Simulation summary

r²SCAN predicts that the (041) surface of MgSn2Bi2 in Cmc21 has a γ_surf of 0.3 J/m^2.
r²SCAN+rVV10 gives the (010) surface of BaSn3S4 in P21/c a γ_surf of 0.3 J/m^2.
r²SCAN gives the (010) surface of Y2FeCrO6 in P21/c a γ_surf of 1.6 J/m^2.
r²SCAN gives the trigonal TaMn₃ (11-22) surface in P3m1 a γ_surf of 2.3 J/m^2.
r²SCAN gives the (10-17) surface of Sc5N4 in R-3m a γ_surf of 1.5 J/m^2.
r²SCAN gives the (101) surface of InAsTe3 in P21/m a γ_surf of 0.0 J/m^2.
r²SCAN+rVV10 predicts that the rhombohedral RbCd₄P₃ (0001) surface in R-3m has a γ_surf of 0.5 J/m^2.
r²SCAN+rVV10 gives the monoclinic Pd₅Ge (001) surface in C2/m a γ_surf of 1.9 J/m^2.
r²SCAN predicts that the hexagonal Ir₂Si₃ (20-21) surface in P6₃/mmc has a γ_surf of 1.5 J/m^2.
r²SCAN predicts that the beta-tin tetraborate (010) surface has a γ_surf of 0.6 J/m^2.
r²SCAN gives the rhombohedral Pr₃Hg₈ (01-18) surface in R-3m a γ_surf of 0.7 J/m^2.
r²SCAN predicts that the (104) surface of Ni3RhAl4 in P4/mmm (no spin) has a γ_surf of 1.8 J/m^2.
r²SCAN gives the orthorhombic Mn₃Fe₃Ga₂ (100) surface in Pmmm a γ_surf of 1.9 J/m^2.
r²SCAN predicts that the (301) surface of La2Cu2Sn in P4/mbm has a γ_surf of 0.9 J/m^2.
r²SCAN+rVV10 predicts that the monoclinic Ba₂ZnO₃ (100) surface in C2/c has a γ_surf of 0.9 J/m^2.
r²SCAN predicts that the orthorhombic ScZr₂N₂ (105) surface in Immm has a γ_surf of 1.7 J/m^2.
r²SCAN gives the orthorhombic HfIrZn (102) surface in Pnma a γ_surf of 1.7 J/m^2.
r²SCAN predicts that the (110) surface of CrAl7 in Cmmm has a γ_surf of 1.0 J/m^2.
r²SCAN gives the orthorhombic LiSrIn₄ (103) surface in Immm a γ_surf of 0.7 J/m^2.
r²SCAN predicts that the tetragonal SrMg₂Au₄ (101) surface in I4/mmm has a γ_surf of 0.9 J/m^2.
r²SCAN predicts that the trigonal Cd₄Ta₂O₉ (10-14) surface in P-3c1 has a γ_surf of 1.0 J/m^2.
r²SCAN gives the (101) surface of GeO in P212121 a γ_surf of 0.4 J/m^2.
r²SCAN gives the cubic Mn₃Pd₂₀P₆ (111) surface in Fm-3m a γ_surf of 1.2 J/m^2.
r²SCAN predicts that the orthorhombic Sc₃HfO₄ (201) surface in Cmmm (remark: perhaps lowered by a distortion) has a γ_surf of 0.8 J/m^2.
r²SCAN predicts that the triclinic Zr₆CuO (1-12) surface in P-1 has a γ_surf of 1.6 J/m^2.
r²SCAN predicts that the (201) surface of Zr3Si2 in P4/mbm has a γ_surf of 2.0 J/m^2.
r²SCAN predicts that the triclinic Cu₂InAlSe₃S (100) surface in P1 has a γ_surf of 0.4 J/m^2.
r²SCAN gives the (310) surface of Co3Ni7 in C2/m a γ_surf of 2.5 J/m^2.
r²SCAN gives the rhombohedral Hf₃ZrN₄ (01-15) surface in R-3m a γ_surf of 1.9 J/m^2.
r²SCAN gives the tetragonal Zn₅In₂S₈ (213) surface in I-4m2 a γ_surf of 0.6 J/m^2.
r²SCAN predicts that the (01-15) surface of Sc3S2 in R-3m has a γ_surf of 0.7 J/m^2.
r²SCAN+U gives the tetragonal LiNiNbO₄ (110) surface in P4₃22 a γ_surf of 0.7 J/m^2.